Computed values

According to r²SCAN, an O atom (bonded to 2 In and 1 Ga at 1.89 to 2.14 Å) in amorphous In-Ga-Zn oxide (In:Ga:Zn = 4:1:1) (defect-free, quenched sample 5) (remark: such values missed their lab check; a learned potential made the glass) has a ¹⁷O quadrupolar coupling constant C_Q of 4.84 MHz and a quadrupolar asymmetry of 0.55. At the HSE06 on r²SCAN geometries level, an O atom (bonded to 3 Ga; 2.86 Å from the defect) at an O vacancy with one H 2.6 Å away (charge -1; as H on metal; the missing O was bonded to 3 Ga; the metals nearest to the vacant site are Ga at 1.4 Å, Ga at 1.6 Å, Ga at 2.2 Å, Ga at 3.4 Å and Zn at 3.4 Å) in amorphous gallium-zinc oxide (2:1 Ga:Zn) (remark: such values missed their lab check; a learned potential made the glass; metals trap two of the electrons) shows a ¹⁷O quadrupolar coupling constant C_Q of 5.71 MHz.